First-principles data

[rev-vdW-DF2] F-precovered Mo(110) (10.7 F per nm²) with adsorbed BH3, 1.12 nm² surface supercell (remark: the layer rearranges into a higher form than its reference, and a lower one may exist; the layer has a lower arrangement that the search missed): shortest bond from adsorbate B to surface Mo = 2.32 Å, shortest bond from adsorbate H to surface Mo = 1.92 Å, longest B-H bond length within the adsorbate = 1.32 Å